Calculated properties

HSE12 predicts that a (001)-oriented surface of tetragonal GaP (gallium(III) phosphide) [#136] (5.8 Å film) has a VBM depth below vacuum of 5.9 eV. In experiments on GaP (F-43m), the ionisation energy is 5.86 eV.
HSE gives a 2D form of Mo2VSe5Te (remark: doubtful) a VBM depth below vacuum of 5.8 eV.
r²SCAN predicts that the (11-20) surface of YScCSe [P63mc] (9.0 Å film) has a VBM depth below vacuum of 4.1 eV.
r2SCAN+D3(BJ)-ATM predicts that a 2D form of monoclinic In2Te5 (diindium pentatelluride) [#12] (1 layer) has a VBM depth below vacuum of 5.2 eV.